Computed values

Q: What does r2SCAN+rVV10 give for a substrate-free ZrO2 film 3 cation layers thick, cut parallel to the (100) plane of the antipolar Pbca crystal (indexed on a 10.1 × 5.3 × 5.1 Å cell, bare) (remark: not checked against measurements)?
A: The energy of the uncleaved crystal above the bulk monoclinic phase (space group P21/c) is 21.0 meV per cation.